## Zn3CTe [Pmmm], at 8 GPa
PW91 results
DOS within ~0.2 eV of EF: 0.199 states/eV per atom